When Dy4Si2O7S3 (space group I41/amd) is calculated with r2SCAN shifted to the HSE06 gap, the n<sub>⊥c</sub> (λ = 589 nm) is 2.23 and the refractive index along the c axis at 589 nm is 2.24. When Sr<sub>3</sub>ScHf<sub>2</sub>As<sub>6</sub> (space group No. 12) is calculated with r2SCAN+rVV10, the unscreened intraband plasma energy is 2.62 eV, the minimum unscreened plasma energy over polarizations is 2.01 eV, the lowest plasmon energy is 15.25 eV, the total solar absorptance of an opaque surface is 62 %, the daylight transmittance of a 10 nm film is 38 % and the spectral width of the hyperbolic regime is 0.00 eV. We ran r2SCAN+rVV10 on PbAtF (space group No. 129) and found that its conduction-band effective mass parallel to the ab plane is 0.27 m_e and its electron effective mass along c is 1.3 m_e. When Gd2RhGa4Ge2 (space group I4/mmm) is calculated with r2SCAN meta-GGA, the magnitude of C<sub>Q</sub>(Ge) is 9.76 MHz and the highest Ge NQR frequency is 1.62 MHz. When HgO<sub>2</sub> (space group No. 61) is calculated with r2SCAN+rVV10, the mean atoms-in-molecules (AIM) charge on Hg is 1.08 e and the mean atoms-in-molecules (AIM) charge on O is -0.54 e. We ran r2SCAN meta-GGA on Zr<sub>4</sub>MnBi<sub>2</sub> (space group No. 140) and found that its mean Zr Bader volume is 17.8 Å^3, its mean Mn Bader volume is 19.8 Å^3 and its mean Bi Bader volume is 38.2 Å^3. When K2PbPuBr8 (space group P2/m) is calculated with r2SCAN+rVV10, the electron DOS mass m<sub>de</sub> is 13 m_e, the effective DOS N<sub>c</sub> (T = 300 K) is 1.1e+21 cm^-3, the ΔE to next CB (same spin) is 0.19 eV, the hole effective mass m<sub>h</sub>* is 3.5 m_e, the valence band DOS mass is 5.8 m_e and the effective valence band density of states (300 K) is 3.5e+20 cm^-3. When TiCu<sub>7</sub>Al<sub>5</sub> (space group No. 44) is calculated with r2SCAN meta-GGA, the mean Ti Bader volume is 12.2 Å^3, the mean Cu Bader volume is 15.5 Å^3 and the mean Al Bader volume is 10.4 Å^3.